Ca4ThGe3 (P-31m, trigonal)
functional: r2SCAN meta-GGA
E_f: -0.7 eV/atom